compound	system	method	remark	shortest bond length Hf-C [Å]	longest bond length Hf-C [Å]	shortest bond length Hf-O (to the surface) [Å]	longest bond length Hf-O (to the surface) [Å]	height above the adsorbate-free surface's top heavy atom [Å]
monoclinic HfO2(-111) hydroxylated to 2.3 bridged and 2.3 terminal OH groups/nm²	Hf atom (in C12H14Hf; bonded to 10 C, and to 2 O of the surface) of the adsorbed product of the step O-H* + O-Hf(MeCp)2(OMe)* → (O)2Hf(MeCp)2* + MeOH (earlier: Hf(MeCp)2Me(OMe) binds at O-H and loses Me as CH4), coverage 0.76 × 10¹⁴ cm⁻²	r2SCAN+rVV10	the product may have lower forms	2.53	2.63	1.93	2.03	1.1